First-principles data

With PBE0-D3(BJ)/SMD//B3LYP-D4, we obtain for the aqueous cleavage of the Ta-O bond of TaO(OH)2-OTaO(OH)2 (a cluster model of Ta2O5) by H3PO4 (no further explicit waters, etchant at 1 mol/L, a path on which the metal first binds the new group) (remark: this method missed its lab check; the change with temperature is unreliable; the metal has fewer neighbors than in many solids, so may react far more easily than its film; the metal may hold too few waters; ωB97M-V's barriers on metals are below measured ones; forms with a further bridge, which can be much lower, were left out) a decadic logarithm of the Eyring–Polanyi rate per bond in s⁻¹ at 80 °C with etchant at 1 mol dm⁻³ of 3.5 and a decadic logarithm of the Eyring–Polanyi rate per bond in s⁻¹ at 160 °C with etchant at 1 mol dm⁻³ of 5.1.
Calculations on Al on Ge's site in α-quartz GeO2 (P3121) (charge +1, spin 1, about C2 symmetry, nucleus: Ge with 4 O at 1.72 to 1.75 Å, 3.76 Å from the atom with the most spin, mean of 2 alike) with hybrid DFT (HSE06) yield an e²qQ/h of ⁷³Ge of 11.2 MHz, a η_EFG of 0.43, an atomic spin population (Voronoi partitioning) of 0.000 electrons, a s-projected spin magnetization within the atom's PAW sphere of -0.001 electrons and an integrated d spin density inside the atomic PAW sphere of 0.001 electrons.
With DD-r2SCAN, we obtain for Fe on La's site in hexagonal La2O3 (P-3m1) (net spin 6 μB at charge +1 and 5 μB at charge 0) (remark: the host also self-traps holes; such values missed their lab check) a vertical PL energy, valence band hole captured by the defect at q = 0 of 0.18 eV and an E_abs for hole photoemission to the valence band from q = +1 (vertical) of 2.42 eV.
With r2SCAN molecular dynamics, we obtain for the recoil ejection of Mg from the surface of initially bare MgO(100), with O replaced by 2 Cl at 5.7 per nm² (kick along the outward normal to the Mg atom, which has 6 Mg-Cl bonds to the surface and lies 1.42 Å below the highest atom, 1.41 nm² cell at 0 K, one trajectory after a recoil of 11.52 eV) a restoring force F acting on the recoiling Mg atom at 44.86 fs of 2.19 eV/Å, a restoring force F acting on the recoiling Mg atom at 55.12 fs of 1.46 eV/Å, a restoring force F acting on the recoiling Mg atom at 64.77 fs of 1.29 eV/Å, a restoring force F acting on the recoiling Mg atom at 77.98 fs of 1.07 eV/Å, a restoring force F acting on the recoiling Mg atom at 93.4 fs of 0.67 eV/Å and a restoring force F acting on the recoiling Mg atom at 107.96 fs of 0.45 eV/Å.
With r2SCAN on HSE06 geometries, we obtain for Co incorporated on the Ti sublattice in anatase titanium dioxide (charge -2, spin 3/2, about C2 symmetry, nucleus: O with 2 Ti at 1.83 to 1.92 Å and 1 Co at 2.02 Å, 2.02 Å from the atom with the most spin, mean of 2 alike) (remark: in a test radical the isotropic part was over 25% off the all-electron value) a ¹⁷O isotropic hyperfine coupling constant of -15.5 MHz and a ¹⁷O dipolar hyperfine coupling T (A∥ = a_iso + 2T) of -1.78 MHz.
Calculations on Ge incorporated on the Zr sublattice neighboring Cl incorporated on the O sublattice in monoclinic zirconium dioxide (P2₁/c) (charge 0, spin 1/2, on the O site with 3 Zr at a mean 2.09 Å, about C1 symmetry, nucleus: Ge with 4 O at 1.82 to 2.16 Å and 1 Cl at 2.43 Å, part of the defect and with the most spin) with hybrid DFT (HSE06) (remark: this charge is never the stable one; the sign means little, as η is near 1) yield an e²qQ/h of ⁷³Ge of -31.8 MHz and a η_EFG of 0.93.
With HSE06 ΔSCF, we obtain for a C atom (bonded to 3 Si at 1.77 to 1.78 Å; 2.1 Å from the defect's centre; 5.7 Å into the 4H-SiC from the interface at the C face (000-1) of 4H-SiC) (the higher in binding energy of 2 such) at a Si vacancy (charge -3; spin moment 1 μB; 6.4 Å into the 4H-SiC from the interface at the C face (000-1) of 4H-SiC) in a stack of SiO2 on the polar faces of 4H-SiC (remark: atoms' shifts narrowly missed their lab check; one small model of the interface; the mean of any spin-split line) a C 1s binding energy minus its average over interior sites of the 4H-SiC without the defect of -3.09 eV.
Calculations on an excess sulfur atom in a-Ta₄N₅ (in one cell, at the highest saddle of the easiest endless path, with nearby atoms N 1.60, Ta 2.45, Ta 2.47, Ta 2.66, Ta 2.92, Ta 3.12 Å away) with DFT (r2SCAN) (remark: a learned potential made the glass) yield a Bader effective charge of S of 0.04 e, an approximate partial volume of S of 17.5 Å³ and a max. displacement u_max of the host atoms (reached by N) of 0.99 Å.
With r2SCAN on HSE06 geometries, we obtain for Nb incorporated on the Al sublattice in α-aluminum oxide (R3̄c) (charge -1, spin 3/2, about C3 symmetry, nucleus: Al with 6 O at 1.81 to 1.98 Å, 3.55 Å from the atom with the most spin, mean of 3 alike) a ²⁷Al nuclear quadrupole coupling constant (NQCC) of -4.34 MHz and an atomic spin population (Voronoi partitioning) of 0.004 electrons.
Calculations on the loss of one F atom from adsorbed IrF₆ to the Ir(211) surface, leaving IrF₅* and F*, at a NH precoverage of 7.3 per nm² (1.09 nm² cell) with r2SCAN+rVV10//rev-vdW-DF2 (remark: the same calculation in rev-vdW-DF2 missed its lab check on clean surfaces' barriers; the layer rearranges into a higher form than its reference, and a lower one may exist) yield an apparent activation barrier, referenced to the gas-phase reactant of -3.03 eV.
Calculations on Ca incorporated on the Al sublattice in Al1 As4 In3 (P4̄3m) (an ordered alloy) with DD-RSH-CAM (remark: spin-orbit coupling matters here, and is left out; may be too deep; not converged with the cell's size; this method missed its lab check) yield a (0/1−) charge transition level above the VBM of 0.04 eV and a (0/1−) charge transition level below the CBM of 1.11 eV.
Calculations on the band of the Si-H stretch of SiH bonded to three Si (the 2nd highest in wavenumber of 3 such; 2 modes per cell) at the reacting site after the step Si-H* + Ir(acac)3 → Si-Ir(acac)2* + Hacac on dimerized Si(100) slab (2×1 reconstruction, one terminal H per dimer atom) (1.2 nm² cell) with r2SCAN+rVV10 (remark: not checked against measurements; the product may have lower forms) yield an I_IR per cell (E ⊥ surface) of 16 km/mol.